When indium substituting for nickel in wolframite nickel(II) tungstate (1/4 substitution) is calculated with r2SCAN (remark: not the ground state), the energy of substitution is -0.20 eV.
We ran HSE06 on boron substituting for carbon (site 1 of 3) in C1 Hf1 N1 Ti1 (space group P4mm, No. 99) (1/12 substitution) and found that its energy of substitution is 1.18 eV.
When silicon substituting for oxygen (next to 1 Mg and 2 Mo) in wolframite-type magnesium molybdate (1/16 substitution) is calculated with PBEsol (remark: doubtful: the cell isn't fully relaxed), the energy of substitution is 4.17 eV.
We ran r2SCAN+D3(BJ)-ATM on phosphorus substituting for bismuth (3-fold site) in smirnite (Bi2TeO5) (1/8 substitution) and found that its energy of substitution is -0.85 eV.
We ran rVV10 on palladium substituting for zirconium in 1T-zirconium ditelluride (space group P-3m1, No. 164) (1/9 substitution) and found that its energy of substitution is 2.53 eV.
We ran MACE-MPA-0 (machine-learned potential) on Cu substituting for Al (11-fold site) in Ni6ZnAl8 (space group R-3) (1 in 16) and found that its energy of substitution is 1.31 eV.
When gold substituting for cadmium in Cd1 S2 Se2 Zn3 (space group Cm, No. 8) (1/4 substitution) is calculated with PBEsol, the energy of substitution is 2.14 eV.
When lithium substituting for nickel in Hf1 Ni2 Si2 (space group I4/mmm, No. 139) (1/10 substitution) is calculated with HSE06, the energy of substitution is 0.94 eV.